Simulation summary

Ti₂Cr₂C₃ in C2/m, No. 12, (110) surface, thickness t = 11.3 Å by HSE (remark: doubtful: it includes the strain energy of another functional's geometry) -> surface energy σ 2.99 J m⁻²
TiS3, neutral S-on-Ti antisite in a sheet, 32-atom cell, Ti-rich by r²SCAN -> E_form 8.59 eV
CuNiO₂ in P6₃/mmc, No. 194 by r²SCAN -> lattice parameter along the a axis 2.915 Å, lattice constant c 11.24 Å
La₂Ni₄AlP₃ in P4̄m2, No. 115 by r²SCAN -> lattice parameter along the a axis 4.024 Å, lattice constant c 9.650 Å
PdNi4 in I4/m, (110) surface, 8.0 Å film by HSE03 (remark: doubtful: it includes the strain energy of another functional's geometry) -> surface energy σ 1.58 J m⁻²
Co3Al2Si in P4/mmm, (110) surface, 5.9 Å film by HSE (remark: doubtful: the result may owe much to the strain of another method's geometry) -> electron work function 4.49 eV
HfNbS2Te2 in P2/m, sheet, 1 layer by r2SCAN-L -> N(E) within ~0.2 eV of EF 0.601 states/eV per atom
IrAg₂Zn₅ in C2/m, No. 12, neutral Ir vacancy (V_Ir), 32-atom supercell, referenced to the pure elements by r2SCAN+SOC (remark: doubtful: it includes the strain energy of another functional's geometry) -> E_form 1.09 eV
Np in P4/nmm, No. 129 by WC (remark: doubtful) -> average Fermi velocity 2.107 10⁵ m/s
Pt₂AgGa in P4/mmm, No. 123, Ga-site Si (Si_Ga), 1 out of 8 by HISS -> N(E) within ~0.4 eV of EF 0.195 states/eV per atom
La₂Pd₆Al, (101̄0)-cut slab, thickness ≈ 10 Å, indices referred to the ordered cell, Y substituted for the outermost La by r²SCAN -> calculated electronic band gap 0.00 eV
Nb6VPd in I4/mmm, W substituting for V, 1 in 4 by GGA-PBEsol -> substitution energy E_sub -0.13 eV
Ru₂Al₃ in I4/mmm, No. 139, Ru-site vanadium, 1 out of 10 by MACE-MPA-0 (machine-learned potential) -> substitution energy E_sub 1.48 eV
Ti₂Rh₅Si in Pbam, No. 55, neutral Si-on-Rh antisite (Si_Rh) (next to 6 Rh, 2 Si and 4 Ti), 32-atom supercell by optB88-vdW -> N(E) within ~0.4 eV of EF 0.413 states/eV per atom
Pa₃P₄ in I4̄3d, No. 220, neutral Pa vacancy (V_Pa), 28-atom supercell, Pa-rich conditions by MACE-MPA-0 (machine-learned potential) -> E_form 4.12 eV
TiV₆Mo₅ in Cmmm, No. 65, (010) surface, thickness t = 6.5 Å by vdW-DF3-opt2 (remark: doubtful: it includes the strain energy of another functional's geometry) -> surface energy σ 2.97 J m⁻²
Cu₃AgSb₄S₈ in Pm, No. 6 by PET-MAD-S 1.6 (machine-learned potential) -> shear sound speed (polycrystalline) 2.067 km/s, θD^el 245.9 K
In₃Ga₂Al₃P₈ in Cm, No. 8, In-site Tl (Tl_In) (site 2 of 3), 1 out of 6 by PET-OMat-S+D3(BJ) (machine-learned potential) -> substitution energy E_sub 0.95 eV
AgNCO in P21/m, Hg substituting for Ag, 1 in 8 by HSE06+D3 -> calculated largest eigenvalue gap in the neighborhood of the Fermi level 2.279 eV, calculated ε(lowest unoccupied) − ε(highest occupied) 1.266 eV, total magnetization of the cell 1 μ_B, largest local spin magnetic moment μ_spin 0.402 μ_B
Sr₂CdSb₂ in Cmc2₁, No. 36, (110) surface, thickness t = 9.1 Å by HSE12 -> EA 2.08 eV
PtSbAs in P2₁3, No. 198 by GGA-PBEsol -> arithmetic mean of the Voigt and Reuss shear moduli 75.60 GPa, Hill-averaged Young's modulus 191.4 GPa, single-crystal elastic constant C11 275.1 GPa, single-crystal elastic constant C12 67.01 GPa, single-crystal elastic constant C44 60.91 GPa, νH 0.266
1T-NbS2 in P-3m1, Mg substituting for Nb, 11.1% Mg by optB88-vdW -> N(E) within ~0.4 eV of EF 0.455 states/eV per atom
MgZn₂WO₆ in R3, No. 146, Zn-site Cu (Cu_Zn) (3-fold site), 1 out of 8 by GGA-PBEsol -> total magnetization of the cell 1 μ_B, largest local spin magnetic moment μ_spin 0.532 μ_B
Hf₂TaSe₆, neutral Hf vacancy (V_Hf) in a sheet, 27-atom supercell, referenced to the pure elements by HSE (remark: doubtful: it includes the strain energy of another functional's geometry) -> E_form 5.55 eV